First-principles data

We ran DFT-PBE on Pd2Ge (space group P63/mmc, #194) (at p = 6 GPa) and found that its (V − V0)/V0 is -3.635 %.
When Bi5Pb (space group P-62m, #189) (at p = 4.5 GPa) is calculated with DFT-PBEsol, the (V − V0)/V0 is -6.451 %.
We ran rev-vdW-DF2 on AsAl3B2N6 (space group P3m1, #156) (at p = 3 GPa) and found that its (V − V0)/V0 is -1.838 %.
When Co2MoVSi2 (space group P-4m2, #115) (at p = 4.5 GPa) is calculated with DFT-PBE, the (V − V0)/V0 is -2.122 %.
We ran DFT-PBEsol on Ga2AsSb (space group P-4m2) (at 1 GPa) and found that its (V − V0)/V0 is -1.659 %.
We ran DFT-PBE on ZnLiPS4 (space group I-4, #82) (at p = 1 GPa) and found that its (V − V0)/V0 is -3.109 %.
When ordered Zr0.25Ti0.75O2 (space group P-4m2, #115) (at p = 4 GPa) is calculated with DFT-PBE, the (V − V0)/V0 is -2.230 %.
When Mn3CdTe4 (space group P-3m1, #164) (at p = 4.5 GPa) is calculated with DFT-PBE, the (V − V0)/V0 is -7.849 %.
We ran PBE+D3(BJ) on ReTiS3Se (space group P3m1, #156) (at p = 6 GPa) and found that its (V − V0)/V0 is -8.923 %.
When ZrSiSe4 (space group P-4m2, #115) (at p = 1 GPa) is calculated with DFT-PBEsol, the (V − V0)/V0 is -1.394 %.
When Ta4CN3 (space group R-3m, #166) (at p = 7.5 GPa) is calculated with DFT-PBEsol, the (V − V0)/V0 is -2.142 %.
We ran DFT-PBEsol on AgInV2O6 (space group P4/mmm) (at 8 GPa) and found that its (V − V0)/V0 is -3.510 %.